Calculations on LaCuSi (P63/mmc) (on the lattice of LaZnSi) with GGA-PBEsol yield a mean nearest-neighbour (NN) spacing of 2.685 Å and a ⟨d_NN⟩ (Cu site, 3-fold coordination) of 2.409 Å.